Computed values

- O$_2$ adsorbed on the clean W(110) surface, adsorbed as the whole molecule, 0.88 per square nanometre: RPBE (remark: at best metastable, as a reacted form is lower in r2SCAN+rVV10) shortest O-W bond length between adsorbate and surface 1.84 angstrom
- atomic O adsorbed on bare tetragonal W2N(001), of the β-Mo2N type, areal density of adsorbates: 0.68 nm⁻²: RPBE (remark: the surface is metastable, as it has a lower form) shortest O-W bond length between adsorbate and surface 1.73 angstrom